Compound  Space group  System  Functional  Remark  Highest phonon wavenumber at q = 0 (without LO–TO splitting) [cm⁻¹]
In2Ga2S3Se  R3m  under biaxial strain of -1% in the (0001) plane  rVV10  without LO-TO splitting  307
CdSiBi2  I-42d  -  DFT (LDA)  without LO-TO splitting  305
Rb2KAu3Bi2  R-3m  under 3 GPa pressure  hybrid DFT (HSE06)  without LO-TO splitting  168
MgAl2Te4  R-3m  -  PET-MAD-S 1.6+D3(BJ) (machine-learned potential)  without LO-TO splitting  409